Computed values

DFT-r2SCAN gives NbWMo [C2/m, #12] a shortest Mo–X distance (X in the first shell) of 2.745 Å and a maximum distance from Mo to its first-shell neighbors of 2.786 Å. DFT-r2SCAN predicts that HfZrMo4O16 [Pm, #6] has a shortest Mo–X distance (X in the first shell) of 1.696 Å and a maximum distance from Mo to its first-shell neighbors of 1.816 Å. DFT-r2SCAN gives V7Mo2 [C2/m, #12] a shortest Mo–X distance (X in the first shell) of 2.577 Å and a maximum distance from Mo to its first-shell neighbors of 2.631 Å. DFT-r2SCAN predicts that TaNb2Mo3 [P2/m, #10] has a shortest Mo–X distance (X in the first shell) of 2.758 Å and a maximum distance from Mo to its first-shell neighbors of 2.822 Å.